r²SCAN+rVV10 run on ZrIBr2 [Amm2, #38], neutral Br monovacancy (VBr) (site 3 of 3), 32-atom cell, from the pure elements finished: formation enthalpy = 4.09 eV
HSE06 run on Cs2SeCl6 [Fm-3m], neutral Se interstitial, 36-atom cell, from the pure elements (remark: doubtful: it includes the strain energy of another functional's geometry) finished: formation enthalpy = 1.56 eV
optB88-vdW run on Mg3Y3IrPt2 [P31m, #157], neutral Pt monovacancy (VPt), 27-atom cell, from the pure elements (remark: doubtful: it includes the strain energy of another functional's geometry) finished: formation enthalpy = 3.34 eV
optB88-vdW run on RaB2SnO6 [R-3, #148], neutral B self-interstitial (B_i), 40-atom cell, from the pure elements (remark: doubtful: it includes the strain energy of another functional's geometry) finished: formation enthalpy = 6.71 eV
r²SCAN+SOC run on Ga6Al2N5As3 [P1, #1], neutral interstitial H atom (H_i), 32-atom cell, from the pure elements (remark: doubtful: it includes the strain energy of another functional's geometry) finished: formation enthalpy = 0.68 eV
r2SCAN run on TiPt [P4/mmm, #123], neutral Ti-on-Pt antisite (TiPt), 32-atom cell, Ti-rich finished: formation enthalpy = -0.28 eV
PBEsol run on MgVI4, neutral I monovacancy (v_I) (next to 1 Mg and 2 V) in a sheet, 36-atom cell, from the pure elements finished: formation enthalpy = 3.18 eV
MACE-MPA-0 (machine-learned potential) run on In4As3Sb [P1], neutral O interstitial, 32-atom cell, from the pure elements finished: formation enthalpy = -1.01 eV
r²SCAN+SOC run on NbVMo2 [Fm-3m, #225], neutral Mo-on-Nb antisite (Mo_Nb), 32-atom cell, from the pure elements finished: formation enthalpy = -0.08 eV
PBEsol run on Hf2Ti4In2C [I4/mmm, #139], neutral In-on-Ti antisite (InTi), 36-atom cell, from the pure elements finished: formation enthalpy = 1.02 eV
PBEsol run on RbCdInCl6 [P312, #149], neutral Cl monovacancy (VCl), 27-atom cell, from the pure elements finished: formation enthalpy = 2.86 eV
rMS-RPBEl run on BaSrAu4 [P6/mmm, #191], neutral Sr-on-Ba antisite (SrBa), 24-atom cell, from the pure elements (remark: doubtful: it includes the strain energy of another functional's geometry) finished: formation enthalpy = 0.08 eV
r2SCAN run on Y2Pt3PdGa2 [P3m1, #156], neutral Y-on-Pt antisite (YPt) (next to 3 Ga, 1 Pd, 3 Pt and 4 Y), 32-atom cell, from the pure elements finished: formation enthalpy = 2.38 eV
SCAN+rVV10 run on Ta2NbW3 [Cmmm], neutral Nb-on-W antisite (next to 2 Nb and 6 Ta), 36-atom cell, from the pure elements (remark: doubtful: it includes the strain energy of another functional's geometry) finished: formation enthalpy = 0.16 eV
SevenNet-l3i5 (machine-learned potential) run on KLi2F3 [I4/mmm, #139], neutral F monovacancy (VF) (4-fold site), 54-atom cell, from the pure elements finished: formation enthalpy = 4.61 eV
r2SCAN run on Ge8SSe2Te5 [Pm, #6], neutral Te-on-Se antisite (TeSe) (3-fold site), 32-atom cell, from the pure elements finished: formation enthalpy = 0.30 eV
HSE06 run on CoPtNi6 [P-6m2], neutral Pt-on-Ni antisite (site 1 of 2), 24-atom cell, from the pure elements (remark: doubtful: it includes the strain energy of another functional's geometry) finished: formation enthalpy = -0.31 eV
PBEsol run on BeZn6S4Te3 [Cm], neutral Te vacancy (next to 2 Be and 2 Zn), 28-atom cell, from the pure elements finished: formation enthalpy = 3.23 eV
PBEsol run on CaLa4Ag5 [P4/mmm], neutral Ag-on-Ca antisite, 40-atom cell, from the pure elements finished: formation enthalpy = 1.00 eV
mBEEF run on Ti2Ni [I4/mcm, #140], neutral interstitial N atom (N_i), 24-atom cell, Ni-rich (remark: doubtful: it includes the strain energy of another functional's geometry) finished: formation enthalpy = -2.34 eV
AM05 run on Pt5Cu3 [R-3m, #166], neutral Pt monovacancy (VPt) (site 2 of 3), 32-atom cell, Cu-rich (remark: doubtful: it includes the strain energy of another functional's geometry) finished: formation enthalpy = 1.59 eV
AM05 run on Mg3Y3IrCuZn [P3], neutral Mg-on-Y antisite, 27-atom cell, from the pure elements (remark: doubtful: it includes the strain energy of another functional's geometry) finished: formation enthalpy = 0.97 eV
rev-vdW-DF2 run on Sr9In3O2 [P-3m1, #164], neutral In self-interstitial (In_i), 28-atom cell, from the pure elements finished: formation enthalpy = 2.26 eV
PET-OMAD-S (machine-learned potential) run on Y12In3Al [P4/mmm, #123], neutral In-on-Y antisite (InY) (site 5 of 5), 32-atom cell, from the pure elements finished: formation enthalpy = -0.55 eV
r2SCAN run on InAl3P3As [Cm, #8], neutral P-on-Al antisite (PAl) (site 3 of 3), 48-atom cell, from the pure elements finished: formation enthalpy = 3.34 eV
optB88-vdW run on NbSi4C5 [P3m1, #156], neutral Si monovacancy (VSi) (site 4 of 4), 70-atom cell, from the pure elements (remark: doubtful: it includes the strain energy of another functional's geometry) finished: formation enthalpy = 7.01 eV
r²SCAN+D3(BJ)-ATM run on Sc2RhGa8 [P4/mmm, #123], neutral Ga monovacancy (VGa) (site 1 of 3), 33-atom cell, from the pure elements finished: formation enthalpy = 0.76 eV
r2SCAN run on InGa4AsSb4 [Cm, #8], neutral As-on-Sb antisite (AsSb) (site 3 of 4), 30-atom cell, from the pure elements finished: formation enthalpy = -0.29 eV
MS-PBEl run on Zr4AlN2 [Cmcm], neutral O interstitial, 28-atom cell, from the pure elements (remark: doubtful: it includes the strain energy of another functional's geometry) finished: formation enthalpy = -3.40 eV
MACE-MPA-0 (machine-learned potential) run on ScCu2O4 [I4_1/a, #88], neutral O monovacancy (VO), 28-atom cell, from the pure elements finished: formation enthalpy = 1.93 eV
mBEEF run on In7AlSb8 [Amm2, #38], neutral Al self-interstitial (Al_i), 32-atom cell, from the pure elements (remark: doubtful: it includes the strain energy of another functional's geometry) finished: formation enthalpy = 2.03 eV
OFR2 run on Zr3NbSi4C8 [Pm, #6], neutral Si monovacancy (VSi) (site 4 of 4), 32-atom cell, from the pure elements (remark: doubtful: it includes the strain energy of another functional's geometry) finished: formation enthalpy = 3.65 eV